Calculated properties

Within r²SCAN+rVV10, fcc Cu (100) deposited on rhombohedral InBO<sub>3</sub> (10-14) is found to have a shortest interfacial contact distance of 2.08 Å and an interface dipole Δ of -0.485 eV.
Within r²SCAN+rVV10, P63/mmc Mg(0001) on Fm-3m BaTe(100) is found to have a shortest interfacial contact distance of 3.01 Å and an interface dipole Δ of 0.868 eV.